Computed values

BaBr₆LaNa (P3) by PET-MAD-S 1.6 (machine-learned potential) => C44 19.52 GPa, ν_H 0.296, polycrystalline P-wave velocity 3.281 km/s, transverse sound velocity v_t of the polycrystalline aggregate 1.765 km/s, Θ_D (elastic) 187.4 K
Cd₂ClSb (R3m) by PBEsol => C44 5.44 GPa, ν_H 0.441, polycrystalline P-wave velocity 2.597 km/s, transverse sound velocity v_t of the polycrystalline aggregate 0.845 km/s, Θ_D (elastic) 89.96 K
W2MoSiC4 (P3m1), P3m1 order with 30% unlike pairs by PET-MAD-S 1.6 (machine-learned potential) => C44 13.37 GPa, Γ-point frequency of the computational cell's topmost phonon branch 775.5 cm⁻¹, E − E(P3m1 order, 20% unlike pairs) 2.958 meV/atom, ν_H 0.413
CaLaSSe (P4mm) by SevenNet-0 (machine-learned potential) => C44 16.15 GPa, ν_H 0.307, polycrystalline P-wave velocity 4.472 km/s, transverse sound velocity v_t of the polycrystalline aggregate 2.361 km/s, Θ_D (elastic) 264.7 K
Fe₅Mn₃ (I4/mmm) by MACE-MPA-0 (machine-learned potential) => C44 144.2 GPa, ν_H 0.190, polycrystalline P-wave velocity 5.148 km/s, transverse sound velocity v_t of the polycrystalline aggregate 3.186 km/s, Θ_D (elastic) 468.0 K
BiLu₂O₂ (I4/mmm) by SevenNet-0 (machine-learned potential) => C44 13.11 GPa, ν_H 0.381, polycrystalline P-wave velocity 3.295 km/s, transverse sound velocity v_t of the polycrystalline aggregate 1.447 km/s, Θ_D (elastic) 180.4 K
Ga₂Hf₃ (P4/mbm), constrained to the Hf₃Si₂ lattice by SevenNet-l3i5 (machine-learned potential) => C44 58.87 GPa, ν_H 0.375, polycrystalline P-wave velocity 4.319 km/s, transverse sound velocity v_t of the polycrystalline aggregate 1.931 km/s, Θ_D (elastic) 246.8 K
Ti2BiAs (R-3m), on the lattice of Zr2BiAs by PET-MAD-S 1.6 (machine-learned potential) => C44 14.88 GPa, ν_H 0.325, polycrystalline P-wave velocity 3.387 km/s, transverse sound velocity v_t of the polycrystalline aggregate 1.726 km/s, Θ_D (elastic) 201.7 K
Mn₂Ni₉Pt (P4/mmm) by MACE-MPA-0 (machine-learned potential) => C44 123.1 GPa, ν_H 0.289, polycrystalline P-wave velocity 5.707 km/s, transverse sound velocity v_t of the polycrystalline aggregate 3.110 km/s, Θ_D (elastic) 454.9 K
V2In2C (P63/mmc) by PET-OMat-S (machine-learned potential) => C44 49.94 GPa, ν_H 0.254, polycrystalline P-wave velocity 5.182 km/s, transverse sound velocity v_t of the polycrystalline aggregate 2.977 km/s, Θ_D (elastic) 392.4 K
Fe₆NiPt (Fm3̄m) by EAM (force field) => C44 89.63 GPa, ν_H 0.375
Cu₅Ir₃ (P4mm) by SevenNet-l3i5 (machine-learned potential) => C44 82.91 GPa, ν_H 0.347, polycrystalline P-wave velocity 4.108 km/s, transverse sound velocity v_t of the polycrystalline aggregate 1.990 km/s, Θ_D (elastic) 281.2 K
Au3NbS3Se (R3m), on the lattice of Ag3NbS3Se by PET-OMat-S (machine-learned potential) => C44 18.74 GPa, ν_H 0.273, polycrystalline P-wave velocity 2.845 km/s, transverse sound velocity v_t of the polycrystalline aggregate 1.589 km/s, Θ_D (elastic) 172.4 K
FeMn₃Pt₄ (P4/mmm) by PET-OMat-S (machine-learned potential) (remark: not the ground state) => C44 90.14 GPa, ν_H 0.304, polycrystalline P-wave velocity 4.322 km/s, transverse sound velocity v_t of the polycrystalline aggregate 2.295 km/s, Θ_D (elastic) 311.8 K
CdHg₅S₂Te₄ (P3m1) by PET-OMat-S (machine-learned potential) => C44 12.01 GPa, ν_H 0.337, polycrystalline P-wave velocity 2.772 km/s, transverse sound velocity v_t of the polycrystalline aggregate 1.375 km/s, Θ_D (elastic) 142.6 K
Ta2CrMo (P4/mmm) by MACE-MPA-0 (machine-learned potential) => C44 67.14 GPa, ν_H 0.341, polycrystalline P-wave velocity 5.484 km/s, transverse sound velocity v_t of the polycrystalline aggregate 2.693 km/s, Θ_D (elastic) 356.7 K
Ag₄AuBi₂CuTe₈ (I4̄m2) by PET-OMat-S (machine-learned potential) => C44 14.36 GPa, ν_H 0.389
ordered Na₀.₅Li₀.₅PbCl₃ (R3) by MACE-MPA-0 (machine-learned potential) => C44 9.14 GPa, ν_H 0.316, polycrystalline P-wave velocity 2.649 km/s, transverse sound velocity v_t of the polycrystalline aggregate 1.375 km/s, Θ_D (elastic) 151.3 K
MgPd₂Pt (P4/mmm) by PET-OMat-S (machine-learned potential) => C44 77.56 GPa, ν_H 0.365, polycrystalline P-wave velocity 4.157 km/s, transverse sound velocity v_t of the polycrystalline aggregate 1.915 km/s, Θ_D (elastic) 257.2 K
RuNi3Cu4 (P-4m2) by PET-OMat-S (machine-learned potential) => C44 97.12 GPa, ν_H 0.342, polycrystalline P-wave velocity 5.224 km/s, transverse sound velocity v_t of the polycrystalline aggregate 2.562 km/s, Θ_D (elastic) 376.9 K
AlNaSe₂ (I4̄2d) by MACE-MPA-0 (machine-learned potential) => C44 17.78 GPa, ν_H 0.384, polycrystalline P-wave velocity 3.583 km/s, transverse sound velocity v_t of the polycrystalline aggregate 1.556 km/s, Θ_D (elastic) 175.3 K
Al₃CuRu₂ (P4/mmm) by SevenNet-l3i5 (machine-learned potential) => C44 48.01 GPa, ν_H 0.343, polycrystalline P-wave velocity 5.544 km/s, transverse sound velocity v_t of the polycrystalline aggregate 2.711 km/s, Θ_D (elastic) 380.6 K
BiLuY (P4/nmm) by PET-OMAD-S (machine-learned potential) => C44 22.94 GPa, ν_H 0.303
Co₃Hf₂Zr (P4/mmm) by LDA (remark: doubtful) => C44 40.82 GPa, ν_H 0.399, polycrystalline P-wave velocity 4.518 km/s, transverse sound velocity v_t of the polycrystalline aggregate 1.852 km/s, Θ_D (elastic) 254.7 K
Ca₃Li₂Mg₂P₄ (P3̄m1) by MACE-MPA-0+D3(BJ) (machine-learned potential) => C44 47.34 GPa, ν_H 0.211, polycrystalline P-wave velocity 7.080 km/s, transverse sound velocity v_t of the polycrystalline aggregate 4.283 km/s, Θ_D (elastic) 525.2 K
Pb7S2Se2Te3 (R-3m) by MACE-MPA-0 (machine-learned potential) => C44 31.52 GPa, ν_H 0.281, polycrystalline P-wave velocity 3.028 km/s, transverse sound velocity v_t of the polycrystalline aggregate 1.671 km/s, Θ_D (elastic) 175.6 K
Ba₂HfNbSe₆ (P4/mmm) by MACE-MPA-0 (machine-learned potential) => C44 16.10 GPa, ν_H 0.333, polycrystalline P-wave velocity 3.828 km/s, transverse sound velocity v_t of the polycrystalline aggregate 1.914 km/s, Θ_D (elastic) 211.1 K
CaGa₂GePd (I4mm) by SevenNet-0 (machine-learned potential) => C44 7.85 GPa, ν_H 0.447, polycrystalline P-wave velocity 3.488 km/s, transverse sound velocity v_t of the polycrystalline aggregate 1.079 km/s, Θ_D (elastic) 135.2 K
La2Pt2In (P4/mbm) by SevenNet-0 (machine-learned potential) => C44 20.22 GPa, ν_H 0.428, polycrystalline P-wave velocity 3.073 km/s, transverse sound velocity v_t of the polycrystalline aggregate 1.089 km/s, Θ_D (elastic) 125.8 K
AgAl₄CaGe₂ (R3̄m) by PET-OMat-S (machine-learned potential) => C44 32.80 GPa, ν_H 0.290, polycrystalline P-wave velocity 5.038 km/s, transverse sound velocity v_t of the polycrystalline aggregate 2.741 km/s, Θ_D (elastic) 331.1 K
Cr₄InNiSe₈ (F4̄3m) by PBEsol (remark: doubtful) => C44 18.30 GPa, largest on-site spin moment 2.838 μB, ν_H 0.383, polycrystalline P-wave velocity 4.205 km/s, transverse sound velocity v_t of the polycrystalline aggregate 1.834 km/s, Θ_D (elastic) 226.4 K
NaBaTeF (P4/nmm) by PET-MAD-S 1.6+D3(BJ) (machine-learned potential) => C44 22.83 GPa, ν_H 0.266, polycrystalline P-wave velocity 3.508 km/s, transverse sound velocity v_t of the polycrystalline aggregate 1.980 km/s, Θ_D (elastic) 218.8 K